Calculated properties

## rock-salt CsCl (Fm-3m), (001) surface, 10.4 Å film
PBEsol results
E_surf: 0.1 J/m²

## (010) monoclinic ordered Sc0.5In0.5N surface (C2/m), film 4.9 angstroms in thickness
PBE results
mean nearest-neighbour (NN) spacing: 2.192 Å
film thickness measured between the outermost atomic centers: 3.399 Å
minimum distance between any two atoms: 2.041 Å

## (100) orthorhombic magnesium zinc mercury telluride MgZnHgTe3 surface (Imm2), film 8.9 angstroms in thickness
PBE results
EA: 3.5 eV

## rhombohedral ordered Sn0.5Si0.5C (R3m)
PBE results
G_Hill: 114.0 GPa
Young's modulus (Voigt–Reuss–Hill average): 275.7 GPa
C11: 323.4 GPa
C12: 79.88 GPa
C13: 58.38 GPa
C33: 382.7 GPa

## rhombohedral TiSi6C7 (R3m), B incorporated on the C sublattice (site 3 of 7), 4.76% B doping
PBEsol results
a: 3.121 Å
length of lattice vector c: 53.77 Å
average distance from the dopant site to its 4 nearest neighbors: 1.996 Å
atomic volume change ΔΩ/Ω0: 0.954 %

## (100) monoclinic ordered MnSi0.5Ge0.5 surface (P2_1), film 9.3 angstroms in thickness
PET-OMat-S (machine-learned potential) results
E_surf: 1.4 J/m²

## (10-10) WZ indium monophosphide surface, film 10.9 angstroms in thickness
HSE06@PBE results
EA: 4.0 eV
observed: InP (zincblende, F-43m): electron affinity 4.5 eV (298 K)

## germanium monophosphide, Si incorporated on the Ge sublattice (site 3 of 3) in a sheet, site fraction 1/18
HSE06+D3(BJ) results
calculated maximum bandgap in the neighbourhood of the Fermi energy: 2.442 eV
calculated ε(lowest unoccupied) − ε(highest occupied): 2.442 eV